First-principles data

1. V3Ni [Pm-3n]: DFT (r2SCAN) states at the Fermi level 0.96 per eV per atom